DFT results

Calculations on Zn2AgAu (Fm-3m, #225) with PBE yield a density of states N(E) averaged over approximately E_F ± 0.2 eV of 0.244 states/eV per atom, a ⟨v_F⟩ of 14.11 10⁵ m/s, a G_H of 21.57 GPa, a VRH-averaged elastic modulus E of 60.61 GPa, a c11 of 112.3 GPa and a c12 of 102.9 GPa. Calculations on AgCu2Sn (F-43m) (at 4 GPa) with PW91 yield a density of states N(E) averaged over approximately E_F ± 0.2 eV of 0.219 states/eV per atom and a ⟨v_F⟩ of 12.01 10⁵ m/s.